First-principles data

SrMgZn2F8 (Cmmm), (010) surface, 10.6 Å film; HSE; computed direct band gap 6.607 eV
Ca3Sc3ZnS8 (R-3m), Zn_Sc (q = 0), relative to the pure elements, supercell of 60 atoms; PET-OMAD-S (machine-learned potential); formation energy 3.23 eV
Cs2TlAs(010) surface (P21/m), 5.0 Å thick layer; HSE; computed bandgap 0.87 eV
MnCu2Al Heusler alloy (Fm-3m), Si substituting for Al, 25% Si; vdW-DF-cx (remark: doubtful: the k-mesh, or the interpolation on it, may be too coarse); density of states within about 0.4 eV of the Fermi energy 0.373 states/eV per atom; spin polarization near the Fermi level -19.16 %
Cu2Ni3Sn2 (Cm); MACE-MPA-0 (machine-learned potential); incompressibility 90 GPa
Sr2CaAg2Al7 (C2/m), Zn_Al (6-fold site), 1 out of 21; r²SCAN+SOC; density of states within about 0.4 eV of the Fermi energy 0.384 states/eV per atom
MoCo3Al2(101) surface (P4/mmm), 7.9 Å thick layer; r²SCAN; work function 4.14 eV
Ti3Ni3Ge2Si (P-62m); PBEsol+DMFT; largest lasting magnetic moment of any d shell in the paramagnetic regime 0.151 Bohr magnetons; maximum instantaneous local moment of a d shell 1.634 Bohr magnetons
Y5Ir2O12 (C2/m); optPBE-vdW; total magnetic moment per atom 0.03 μ_B/atom
Zr3TiO (Pm-3m), Va_Ti (q = 0), supercell size: 35 atoms; GGA-PBEsol; density of states within about 0.4 eV of the Fermi energy 0.945 states/eV per atom
Mg2OS (Pmmn), As_S, 1 out of 8; LDA; computed maximum gap around the Fermi energy 2.100 eV; computed occupied-unoccupied gap 0.144 eV
BaPd2Au(11-20) surface (R-3m), 6.9 Å thick layer; HSE; work function 3.30 eV
Al2S2Se (I41md); rSCAN; average volume per atom 24.5 Å³ per atom
Pd3InSn2 (Cmcm); GGA-PBEsol; incompressibility 118 GPa
AgPb2ClBr4(100) surface (C2/m), 11.9 Å thick layer; HSE; ionization energy 7.12 eV
Mn2AlSi (P4/mmm); HSE (remark: doubtful: it includes the strain energy of another functional's geometry); E_f 0.36 eV/atom
WSTe (R3m); HSE06+D3; computed bandgap 0.86 eV
ordered HgSe0.6Te0.4(010) surface (Imm2), 11.1 Å thick layer; optPBE-vdW (remark: doubtful: it includes the strain energy of another functional's geometry); surface energy σ 0.29 J/m²
Sc5NO5 (C2/m), Va_Sc (q = 0) (site 1 of 3), relative to the pure elements, supercell of 33 atoms; HSE (remark: doubtful: it includes the strain energy of another functional's geometry); formation energy 1.13 eV
V4GeSiN2 (P-6m2); vdW-DF3-opt2 (remark: doubtful: it includes the strain energy of another functional's geometry); E_f -0.87 eV/atom
Rb2Ag4S3 (C2/m), Pb substituting for Ag (8-fold site), 12.5% Pb; HSE12 (remark: doubtful); net magnetic moment of the simulation cell (spin only) 0.333 Bohr magnetons; maximum local spin moment 0.051 Bohr magnetons
AgCu3 (P4/mmm), (110) surface, 7.6 Å film; r²SCAN; mean NN distance 2.490 Å; film thickness measured between the outermost atomic centers 6.076 Å; minimum nearest-neighbour distance 2.415 Å
Na5PuO6 (C2/m); DD-r²SCANH; computed maximum gap around the Fermi energy 4.882 eV; computed occupied-unoccupied gap 4.882 eV; maximum local spin moment 1.599 Bohr magnetons
Ca4GeS5(100) surface (I4), 8.9 Å thick layer; r²SCAN; electron affinity 1.76 eV
In5Ga2P3As4 (Cm), Va_In (q = 0) (site 3 of 5), relative to the pure elements, supercell of 42 atoms; r²SCAN (remark: doubtful); formation energy 4.25 eV
Ga4Al3N7 (Cm), Va_N (q = 0) (site 5 of 7), supercell size: 28 atoms; HSE; computed maximum gap around the Fermi energy 2.697 eV; computed occupied-unoccupied gap 0.000 eV
KScS2(11-20) surface (R-3m), 5.7 Å thick layer; r²SCAN; surface energy σ 0.74 J/m²
Ti6RuCu5 (Cm), Ru_Cu (q = 0) (site 3 of 3), supercell size: 36 atoms; HSE; density of states within about 0.4 eV of the Fermi energy 0.545 states/eV per atom
LiGaMn2O6 (R3), Va_O (q = 0) (site 1 of 2), supercell size: 40 atoms; r²SCAN; net magnetic moment of the simulation cell (spin only) 26 Bohr magnetons; maximum local spin moment 3.193 Bohr magnetons
Ag2CdSiS3Te(010) surface (Cm), 7.9 Å thick layer; optB88-vdW; electron affinity 4.13 eV
YPdSn (P31m), neutral Pd-on-Y antisite, 27-atom cell; optB88-vdW; density of states within about 0.4 eV of the Fermi energy 0.518 states/eV per atom
Na4InBr5, (100) film, about 14 Å thick ({310} on the underlying cubic axes); HSE; computed direct band gap 2.998 eV